1. Br2ClRb3 (P-3m1, No. 164): r2SCAN-L volume per atom 39 Å³ per atom
2. IrPdPt2Si4 (Pm, No. 6): PET-OMAD-S (machine-learned potential) softest optical mode frequency at q = 0 (negative if unstable) 53.32 cm⁻¹
3. CsKH2I4 (I422): HSE06 hybrid DFT effective mass of electrons 0.33 mₑ
4. Cd7HgS7Se (R3m, No. 160), uniaxially strained by +2% along [0001], zero transverse strain: r2SCAN meta-GGA computed band gap 0.5 eV